Calculations on ScZrTi in Cmcm with DFT (r2SCAN) yield a mean Bader atomic volume of scandium of 16.3 Å³, a mean Bader atomic volume of zirconium of 26.1 Å³ and a mean Bader atomic volume of titanium of 23.3 Å³.